r2SCAN+rVV10 predicts that S₂TeY₄ in Cmcm, No. 63 has a bulk modulus of 80 GPa.
r2SCAN+rVV10 predicts that Cr₂MgSe₄ in Fd3̄m, No. 227 has a bulk modulus of 74 GPa.
r2SCAN+U gives O₄₈SbSr₇W₁₆ in P1, No. 1 a bulk modulus of 88 GPa.
r2SCAN predicts that CuIr₂Sc₃ in Cmmm, No. 65 has a bulk modulus of 146 GPa.
As measured, MgCr2O4 (Fd-3m) has a bulk modulus of 189 GPa (spinel). r2SCAN+rVV10 predicts that MgCr2O4 in Fd-3m has a bulk modulus of 192 GPa.
r2SCAN+rVV10 predicts that MnPd5Si in P4/mmm has a bulk modulus of 175 GPa.
r2SCAN predicts that Ag₃AsSe₄ in Pmn2₁, No. 31 has a bulk modulus of 35 GPa.
r2SCAN gives alpha-O₇Sr₂V₂ a bulk modulus of 58 GPa.
PBEsol gives BSc₃Sn in Pm3̄m, No. 221 a bulk modulus of 89 GPa.
r2SCAN+rVV10 gives TiGeSi in Cmcm a bulk modulus of 128 GPa.
r2SCAN gives CuAu-ordered In₀.₅Ga₀.₅P in P4̄m2, No. 115 a bulk modulus of 77 GPa.
r2SCAN predicts that N₂₄PdV₄₇ in Cm, No. 8 has a bulk modulus of 283 GPa.
r2SCAN+rVV10 predicts that Au₂O₈Sr₅ in I4/mmm, No. 139 has a bulk modulus of 106 GPa.
r2SCAN gives PdSe₅Tb₆ in C2/m, No. 12 a bulk modulus of 75 GPa.
r2SCAN+rVV10 predicts that Cu₂SnTe₄Tl₂ in Fmm2, No. 42 has a bulk modulus of 33 GPa.
r2SCAN+rVV10 predicts that β-Mg3As2 in P-3m1 has a bulk modulus of 60 GPa.